First-principles data

WPtRh in I4mm, No. 107
functional: WC
calculated band gap: 0.0 eV

BaSr2Ca3Si2Cl4 in C2, No. 5
functional: r2SCAN
E_form: -1.6 eV atom⁻¹